Simulation summary

RPA@r²SCAN run on Zr2AgGa in #123 finished: energy of formation = -0.33 eV/atom
PET-OMat-S (machine-learned potential) run on Zr2MnCo6Sn3 in #71 finished: energy of formation = -0.28 eV/atom